rev-vdW-DF2 predicts that trigonal CMo2 [P-3m1, trigonal] has a DOS near EF (about ±0.4 eV) of 0.540 states/eV per atom.